Formula, Case, Theory, Remark, Result
decomposition of adsorbed BHOC(CF3)(CHC(CF3)(O)) to adsorbed hfac and BH on Ir(211), hfac: hexafluoroacetylacetonate, rev-vdW-DF2, not checked against measurements, reaction energy (each species adsorbed separately) -0.32 eV
bare AlN(10-10), "band of the antisymmetric Si-C stretch of CH3 bonded to Si (mixed with the rock of CH3 bonded to Si; one mode per cell) at the reacting site after the step SiMe3(NMe2) → SiMe3* + NMe2*, 0.9 nm² cell", DFT (PBEsol), the product may have lower forms, mean length of the stretching bonds 1.870 Å
"In-Ga-Zn oxide (amorphous, 1:1:2 metal atomic ratio)", "O atom (bonded to 1 In and 3 Zn; 3.94 Å from the defect) at interstitial H (charge -1; as a hydroxyl; nearest metals Zn at 2.3 Å, In at 2.5 Å, In at 2.8 Å, Zn at 2.8 Å and Ga at 3.1 Å)", HSE06 on r2SCAN geometries, "such values missed their lab check; a learned potential made the glass; it may ionize in a larger cell; metals trap two of the electrons, and in HSE06 such forms are almost never as stable as charge +1; includes a lasting rearrangement of the glass", quadrupole coupling C_Q of ¹⁷O -2.90 MHz
unimolecular decomposition of SiH(NSi2H6)(g) to Si(NSi2H6)(g) and H(g), -, r2SCAN-D4//ωB97X-D3(BJ), not checked against measurements, bond dissociation energy at 0 K 3.05 eV